Compound	System	Method	Shortest Cu-Ru distance [Å]	Shortest Cu-Al distance [Å]	Bader charge of the Cu solute [e]	Expansion normal to the boundary, relative to the clean one [Å]
Cu substituting for Al at the Σ7 (321)[-111] symmetric tilt grain boundary in CsCl-type RuAl	1.0 solute atoms per nm²	r2SCAN	2.51	2.60	-0.09	-0.03